Calculated properties

crystal	space group	case	method	remark	result
w-AlN with Zn at 18.8% of the metal sites and charge-balancing vacancies at 6.25% of the N sites	-	unstressed, disorder represented by a single Al39Zn9N45 quasirandom cell	HSE06 on r2SCAN+rVV10 geometries	this method missed its lab check	calculated band gap (counting any defect levels) 2.0 eV
the reaction IrCl(CO)3* + AlH3* → Ir(CO)3* + AlH3Cl* on Ir(111)	-	-	rev-vdW-DF2	this method missed its lab check; a bond is so stretched that an adsorbate may be little more than its pieces; the barrier may be far too high, as the path may not begin at the reactant's lowest pose; no saddle, as the path falls straight to the products	energy of the proposed path's top above the separately adsorbed reactants 0.65 eV
fluorinated (110)-oriented rutile SnO2 with a surface fluorine concentration of 9.3 atoms nm⁻²	-	reaction Sn* + 4 F* + CH3OH(g) → Sn vacancy + SnF3(OCH3)(g) + HF(g) at a top Sn atom (originally bonded to 5 O and 1 F), surface unit cell of 1.29 nm²	r2SCAN+rVV10	this method missed its lab check on which materials etch; sensitive to the slab's thickness	overall reaction energy per atom removed 6.18 eV
Ti(N(CH3)2)3 adsorbed on Al-terminated Al3Ti(110)	-	-	rev-vdW-DF2	-	shortest bond from adsorbate Ti to surface Ti 2.87 Å; shortest bond from adsorbate Ti to surface Al 2.89 Å; shortest bond from adsorbate N to surface Al 2.01 Å; longest Ti-N bond length within the adsorbate 2.14 Å; longest C-N bond length within the adsorbate 1.48 Å
zinc-blende SiGe	F-43m	interstitial H, an ordered alloy, net spin 0 μB at charge +1 and 1 μB at charge 0, in a metastable form at charge 0	HISS	one charge is never the lowest (negative U); this method missed its lab check	transition level above valence band (+1/0) 1.06 eV; transition level below conduction band (+1/0) 0.29 eV
the aqueous equilibrium [Hf(OH)6]²⁻ + C2H2O4 ⇌ [Hf(C2O4)(OH)4]²⁻ + 2 H2O	-	ligand, in any protonation state: oxalate	ωB97M-V/SMD//B3LYP-D4 with 12 explicit outer waters plus a DLPNO-CCSD(T) correction found without them	not checked against measurements, and ωB97M-V/SMD's mean absolute error on binding constants is 1.8 log units; a structure keeps a stray imaginary mode	log10 of the equilibrium constant at 25 °C 16.2
the gas-phase dissociative ionization e⁻ + SiH(NH2) → SiH⁺ + NH2 + 2 e⁻	-	-	r2SCAN-D4//ωB97X-D3(BJ)	not checked against measurements	thermochemical threshold energy at 0 K 12.55 eV
gas-phase oxidative addition Ir(acac)(cod) + HCl → IrH(acac)(cod)Cl	-	acac: acetylacetonate, cod: 1,5-cyclooctadiene	transition-state theory with Eckart tunneling on PW6B95-D3(BJ)//ωB97X-D3(BJ)	the same calculation in ωB97M-V missed its lab check on rates; may be far slower at low pressure	log10 of the rate constant in cm³ molecule⁻¹ s⁻¹ (100 °C, high-pressure limit) -18.8; log10 of the rate constant in cm³ molecule⁻¹ s⁻¹ (200 °C, high-pressure limit) -17.7; log10 of the rate constant in cm³ molecule⁻¹ s⁻¹ (300 °C, high-pressure limit) -16.9; log10 of the rate constant in cm³ molecule⁻¹ s⁻¹ (400 °C, high-pressure limit) -16.4